DFT results

formula; space group; system; functional; density of states within about 0.4 eV of the Fermi level [states/eV per atom]
Sr-Co-Al compound SrCo2Al9; P6/mmm, No. 191; Pt(Co) center, 1/4 substitution; r2SCAN meta-GGA; 0.185
Cr4AlB6; Cmmm; Ge substituting for Al, 1 in 4; r2SCAN meta-GGA; 0.462